First-principles data

Task: estimate the rev-vdW-DF2//r2SCAN+rVV10 result for H2O adsorbed on a full inhibitor layer of hexafluoroacetylacetone (enol) (bound by Hhfac + NH2* → C5HO2F6* + NH3; 1.7 per nm²) on a-Si3N4 surface bearing 4.3 NH2 groups and 4.3 NH groups per nm² (in-plane cell area 1.16 nm²) (remark: r2SCAN+rVV10 missed its lab check on layers' densities and losses; one patch of a glass that a learned potential made; the slab has a lower form).
Answer: molecular adsorption energy (negative if bound) -0.30 eV

Task: estimate the ωB97M-V//r2SCAN+rVV10 result for phenol adsorbed on a-SiO2 slab with 4.1 surface OH per nm² (in-plane cell area 1.45 nm²) (remark: not checked against measurements; one patch of a glass that a learned potential made; the reference surface relaxed to a lower form; the slab has a lower form).
Answer: molecular adsorption energy (negative if bound) -1.16 eV

Q: What does HSE06-D3(BJ)//r2SCAN+rVV10 give for PCl3 adsorbed on Si(100)-(2×1), with one H on each dimer atom (1.18 nm² cell) (remark: not checked against measurements)?
A: The molecular adsorption energy (negative if bound) is -0.47 eV.

Task: estimate the rev-vdW-DF2//r2SCAN+rVV10 result for H2O adsorbed on a full inhibitor layer of (dimethylamino)trimethylsilane (bound by SiMe3(NMe2) → SiC5H14N* + ½ H2; 2.0 per nm²) on bare W(110) slab (in-plane cell area 1.48 nm²) (remark: r2SCAN+rVV10 missed its lab check on layers' densities and losses).
Answer: molecular adsorption energy (negative if bound) -0.21 eV

Q: What does HSE06-D3(BJ)//r2SCAN+rVV10 give for tetrakis(dimethylamido)hafnium adsorbed on a full inhibitor layer of butylphosphonic acid (bound by BuPO3H2 + OH* → PC4H10O3* + H2O; 3.3 per nm²), less one molecule per cell, on amorphous HfO2 with 6.7 OH per nm² (1.19 nm² cell) (remark: not checked against measurements; one patch of a glass that a learned potential made)?
A: The molecular adsorption energy (negative if bound) is -1.09 eV.

Q: What does RPBE//r2SCAN+rVV10 give for H2 adsorbed on a full inhibitor layer of butylphosphonic acid (bound by BuPO3H2 → PC4H10O3* + ½ H2; 5.4 per nm²) on bare Cu(111) slab (in-plane cell area 1.48 nm²) (remark: r2SCAN+rVV10 missed its lab check on layers' densities and losses; includes a rearrangement of the surface)?
A: The molecular adsorption energy (negative if bound) is 0.01 eV.

Task: estimate the RPBE//r2SCAN+rVV10 result for H2O adsorbed on a full inhibitor layer of butylphosphonic acid (bound by BuPO3H2 → PC4H10O3* + ½ H2; 5.7 per nm²) on bare Ru(0001) slab (in-plane cell area 1.57 nm²) (remark: r2SCAN+rVV10 missed its lab check on layers' densities and losses; includes a rearrangement of the surface).
Answer: molecular adsorption energy (negative if bound) -0.47 eV

Q: What does optB88-vdW//r2SCAN+rVV10 give for MoCl5 adsorbed on a full inhibitor layer of methanethiol (bound by MeSH → CH3S* + ½ H2; 6.2 per nm²) on bare (100) face of TiN (in-plane cell area 1.78 nm²) (remark: not checked against measurements; it binds more strongly between the inhibitors; its electronic state is in doubt; the adsorbed precursor is ionized, so this holds only at about one per cell)?
A: The molecular adsorption energy (negative if bound) is -1.39 eV.

Task: estimate the r2SCAN+rVV10 result for MoO2Cl2 adsorbed on a full inhibitor layer of butyl(dimethylamino)dimethylsilane (bound by SiMe2(nBu)(NMe2) + H* → SiC6H15* + C2H7N; 2.7 per nm²), less one molecule per cell, on a-Al2O3 slab with 7.2 surface OH per nm² (in-plane cell area 1.11 nm²) (remark: not checked against measurements; includes a rearrangement of the surface; one patch of a glass that a learned potential made; the reference layer relaxed to a lower form; the slab has a lower form).
Answer: molecular adsorption energy (negative if bound) -1.01 eV

Q: What does HSE06-D3(BJ)//r2SCAN+rVV10 give for MoCl5 adsorbed on a full inhibitor layer of bis(dimethylamino)dimethylsilane (bound by SiMe2(NMe2)2 + 2 H* → SiC4H13N* + C2H7N; 2.0 per nm²), less one molecule per cell, on OH-terminated a-WO3 (4.1 OH/nm²) as a model for tungsten native oxide (in-plane cell area 1.46 nm²) (remark: not checked against measurements; one patch of a glass that a learned potential made)?
A: The molecular adsorption energy (negative if bound) is -1.86 eV.

Task: estimate the rev-vdW-DF2//r2SCAN+rVV10 result for bis(dimethylamino)dimethylsilane adsorbed on a-TiO2 slab with 4.1 surface OH per nm² (in-plane cell area 1.46 nm²) (remark: not checked against measurements; one patch of a glass that a learned potential made).
Answer: molecular adsorption energy (negative if bound) -1.15 eV

Q: What does optB88-vdW//r2SCAN+rVV10 give for tricarbonyl(2,3-dimethylbutadiene)ruthenium adsorbed on bare (001) face of TiSi2 in the C54 structure (Strukturbericht notation) (in-plane cell area 1.57 nm²) (remark: not checked against measurements; the slab has a lower form)?
A: The molecular adsorption energy (negative if bound) is -2.83 eV.